formula, symmetry, method, result
Zn4Ta2O9, P-1, HSE06, computed VBM–CBM gap 4.73 eV
Sm2SiAt2, R-3m, r2SCAN+rVV10 shifted to the HSE06 gap, n⊥c (λ = 589 nm) 1.78; index of refraction for c-polarized light (589 nm) 3.24